compound  symmetry  system  functional  remark  result
TiRu2Ni3Al4  P4mm  (110) surface plane, t_film = 8.4 Å  r2SCAN  doubtful  average DOS within approximately ±0.2 eV of the Fermi level 0.542 states/eV per atom
Al2B3P4As  R3m  (11-20) surface plane, t_film = 3.5 Å  HSE06  -  electron affinity 4.26 eV